Calculated properties

| Crystal | Symmetry | Functional | Result |
|---|---|---|---|
| orthorhombic Pt₅Ag₃ | Amm2 | r²SCAN | ρλ along the worst axis 15.6 ×10⁻¹⁶ Ω m² |
| Ba2Ir3CuSb4 | P-4m2 | r²SCAN | Ba 5p orbital occupancy per atom 6.0; barium 5p band centre (filled states only, Fermi level at zero) -13.25 eV; Ir 5d orbital occupancy per atom 8.3; iridium 5d band centre (filled states only, Fermi level at zero) -2.44 eV; Cu 3d orbital occupancy per atom 9.8; copper 3d band centre (filled states only, Fermi level at zero) -3.00 eV |